When hydrogen adatom on amorphous HfO2 with a surface OH density of 6.7 per nm² (surface concentration 0.84E14 cm-2) is calculated with RPBE-D3//r2SCAN+rVV10 (remark: not checked against measurements; one small patch, and a learned potential made the glass), the adsorption energy (negative if bound) is -0.58 eV and the adsorption energy (against half a free H2 molecule) is 1.71 eV.
We ran r2SCAN+rVV10//rev-vdW-DF2 on AlH2(CH3O) adsorbate on Al3Ta(110), Al-terminated (remark: the same calculation in rev-vdW-DF2 missed its lab check) and found that its adsorption energy (negative if bound) is -2.78 eV and its formation energy (against Al(s), CH4(g), H2O(g) and H2(g)) is -1.29 eV.
When the reaction Mo((CH3)3CN)(N(CH3)2)* → Mo(N(CH3)2)* + (CH3)3CN* on Si-terminated Mo5Si3(110) is calculated with harmonic transition-state theory on RPBE//rev-vdW-DF2 (remark: a ligand is bound by another atom than usual; no saddle was found on the path), the log10 of the forward rate constant in s⁻¹ (200 °C) is 13.0, the log10 of the forward rate constant in s⁻¹ (300 °C) is 13.1 and the log10 of the forward rate constant in s⁻¹ (400 °C) is 13.1.
When MnP-type NiSi(010) with one surface Ni vacancy per cell (114 Å² surface cell) is calculated with DFT (r2SCAN) (remark: not checked against measurements), the fraction of reflected electrons that keep their in-plane wavevector is 0.78 and the fraction of electrons reflected into another band is 0.32.
We ran DFT (r2SCAN) on an P atom occupying an W site in amorphous W2N (site average) (remark: not checked against measurements; a learned potential made the glass; some hops differ from the host atom's; some hops end in hardly any well; only 2 sites gave a value; sites were chosen for an easy hop of the host's atom) and found that its activation energy of the vacancy hop relative to W's own (barrier difference less binding) is -1.35 eV.
When the gas-phase dissociative electron attachment e⁻ + SiH3CH2SiH2Me → SiH3CH2SiH2 + CH3⁻ (parent molecule: 1,3-disilabutane) is calculated with r2SCAN-D4//ωB97X-D3(BJ) (remark: not checked against measurements), the thermochemical threshold energy at 0 K is 3.61 eV.
When an O atom (bonded to 2 Al at 1.69 to 1.73 Å with an angle of 153°; 5.3 Å into the amorphous Al2O3 from the interface) in a stack of amorphous ZrO2 film on amorphous Al2O3 is calculated with r2SCAN ΔSCF on HSE06 geometries (remark: atoms' shifts narrowly missed their lab check; one small model of the interface; includes this model's interface dipole), the core-level O 1s binding-energy shift (relative to the mean line inside the amorphous ZrO2) is -0.07 eV.
When an extra Ru atom in amorphous Ta2O5 (charge 0, mean over cells) is calculated with r2SCAN+rVV10 on r2SCAN geometries (remark: not checked against measurements; a learned potential made the glass), the barrier to migrate 10 Å from its lowest site is 2.17 eV.
When an O atom (bonded to 3 In and 1 Ga; 2.88 Å from the defect) at an O vacancy holding one H (charge -1; as H on metal; the missing O was bonded to 3 In and 1 Ga; nearest metals Ga at 1.7 Å, In at 1.8 Å, In at 2.5 Å, Ga at 3.6 Å and Ga at 3.7 Å) in amorphous ternary oxide containing indium and gallium in a mole ratio of 1 to 1 is calculated with HSE06 on r2SCAN geometries (remark: such values missed their lab check; a learned potential made the glass; metals trap two of the electrons, and in HSE06 such forms are almost never as stable as charge +1), the quadrupole coupling C_Q of ¹⁷O is 2.79 MHz.
When SiH2(NEt2)2 adsorbed on amorphous SiO2 with 4.1 OH per nm² (molecular adsorbate, areal density 0.69 nm⁻²) is calculated with HSE06-D3//r2SCAN+rVV10 (remark: the same calculation in r2SCAN+rVV10 missed its lab check; one small patch, and a learned potential made the glass; the surface is metastable, as it has a lower form), the adsorption energy (negative if bound) is -1.30 eV.
When bond scission in SiHCl3* yielding SiCl3* + H* on hexagonal MoSi2(10-11) terminated by Si atoms is calculated with harmonic transition-state theory on RPBE//rev-vdW-DF2 (remark: DFT didn't follow the whole path; the reactant is unbound in this method, so this means little), the log10 of the forward rate constant in s⁻¹ (200 °C) is 5.7, the log10 of the forward rate constant in s⁻¹ (300 °C) is 6.8 and the log10 of the forward rate constant in s⁻¹ (400 °C) is 7.6.
When the C–C complex (C_{i}–C_{i}) in Si (charge -1, spin 1/2, about Cs symmetry, nucleus: C with 3 Si at 1.79 to 1.86 Å, part of the defect and with the most spin) is calculated with r2SCAN on HSE06 geometries (remark: in a test radical the isotropic part was over 25% off the all-electron value), the isotropic ¹³C hyperfine coupling a is 98.4 MHz and the axial ¹³C hyperfine coupling b (A∥ = a + 2b) is 51.1 MHz.
We ran PBE0-D3(BJ)//ωB97X-D3(BJ) on the gas-phase dissociative ionization e⁻ + AgCl(N2) → AgCl⁺ + N2 + 2 e⁻ (remark: not checked against measurements) and found that its thermochemical threshold energy at 0 K is 10.43 eV.
We ran r2SCAN-D4//ωB97X-D3(BJ) on the gas-phase dissociation ScCl2Br → ScCl2 + Br (remark: not checked against measurements) and found that its bond dissociation energy at 0 K is 4.64 eV.
We ran RPBE + Boltzmann transport on B20 PdAl (remark: the same calculation in r2SCAN missed its lab check) and found that its electron mean free path at 295 K, as ρλ over the phonon-limited resistivity is 12.9 nm and its current-weighted electron mean free path at 295 K is 14.5 nm.
When an O vacancy near the interface of an amorphous HfO2 layer on a WSe2 monolayer (z = 6.3 Å into a-HfO2 (z = 0 at interface 2), bonding neighbors: 3 Hf) is calculated with r2SCAN+rVV10 (remark: one site in one model; one charge is only metastable; the glass itself may hold the carrier; the defect moves or rebonds away from this site; not converged with the cell's size; a lower structure may be missing; the same calculation in HSE06 missed its lab check), the transition level above valence band of monolayer WSe2 (+2/0) is 2.38 eV.
We ran PW6B95-D3(BJ)//ωB97X-D3(BJ) on the post-reactive complex in the gas-phase abstraction reaction of CoCl2 with SiH3 to give CoCl and SiH3Cl (spin triplet) (remark: not checked against measurements) and found that its enthalpy at 298 K relative to the separated reactants is -173.4 kJ/mol.
When the isolated neutral Sr–Re diatomic system (spin-polarized (unrestricted), lowest state found) is calculated with scalar-relativistic r2SCAN, the expectation value of S² (2.4 Å apart) is 4.05 and the expectation value of S² (2.6 Å apart) is 4.29.
We ran r2SCAN+rVV10 on a perovskite (SrTiO3)_8 cell with Al occupying 1 and Ta occupying 1 of the Ti positions (most stable configuration found, stress-free, Pm symmetry, pseudocubic setting (a ≤ b ≤ c)) (remark: not checked against measurements; the cell is polar, so this may be a frozen ferroelectric's response; omits the quantum motion that keeps real SrTiO3 non-polar; includes local shifts around the defects) and found that its ionic polarization from formal charges is 4.8 μC/cm².
We ran r2SCAN + transition-state theory on V_O in a-In-Zn-O (In:Zn = 5:1) (174-atom supercell, sample 4) (remark: a learned potential made the glass; not checked against measurements; corrected for the glass's own relaxation) and found that its activation energy of the defect's diffusivity (charge +2, 100 to 400 °C) is 1.32 eV and its log10 of the diffusivity's Arrhenius prefactor in cm²/s (charge +2, 100 to 400 °C) is -0.9.
When substitutional Pd in cubic C (Fd-3m) (defect density 1e20 cm-3, -1 charge state, 3 unpaired spins, electron-phonon scattering not included) is calculated with r2SCAN + T-matrix and Boltzmann transport (remark: this method missed its lab check on dopants that give free carriers; leaves out scattering by the defect's spin or reorientation), the lattice thermal conductivity at 300 K (with only the defect's mass change) is 539 W/(m K) and the lattice thermal conductivity at 300 K (with only the defect's force-constant change) is 834 W/(m K).
When the etch step (*Ge)(*GeH)2GeH + HBr(g) → (*Ge)(*GeH)2GeBr + H2(g) (HBr replacing H) on (110)-oriented germanium in which every top surface atom carries one H atom (cell area 1.36 nm²) is calculated with HSE06-D3(BJ)//r2SCAN+rVV10 with a CCSD(T) cluster correction (remark: r2SCAN+rVV10 missed its lab check on barriers; includes a rearrangement after desorption), the overall barrier (largest rise from any state to a later one, desorption included) is 1.46 eV.
When the F–W complex (F_{O}–W_{Hf}) in monoclinic HfZrO4 (Pc) (chemically ordered alloy, most stable configuration at every charge state) is calculated with hybrid DFT (HSE06) (remark: the supercell may bias an open shell's anisotropy; not checked against measurements), the slope of the formation energy with tensile biaxial strain in the (001) plane (charge -1, Fermi level at the valence band top) is -48 meV/% and the slope of the formation energy with tensile strain under uniaxial stress along [100] (charge -1, Fermi level at the valence band top) is 5 meV/%.
We ran hybrid DFT (HSE06) on the N–H complex (N_{O}–H_{i}) in monoclinic ZrO2 (charge -1, spin 1/2, on the O site with 3 Zr at a mean 2.09 Å, about C1 symmetry, nucleus: Zr with 7 O at 2.05 to 2.30 Å, 5.77 Å from the atom with the most spin) (remark: hardly checked against measurements for such a metal; this charge is never the stable one; the orbital term is left out, and may be large; the isotropic part lacks core polarization) and found that its axial ⁹¹Zr hyperfine coupling b (A∥ = a + 2b) is 0.46 MHz.